rhombohedral ordered Ga0.5Al0.5Se(11-20) surface (#160) was studied in r2SCAN+rVV10, where its semilocal ionisation energy equals 4.95 eV and its semilocal electron affinity equals 3.57 eV.

monoclinic gallium(III) selenide(010) surface was studied in r2SCAN+rVV10, where its semilocal ionisation energy equals 5.53 eV and its semilocal electron affinity equals 3.84 eV.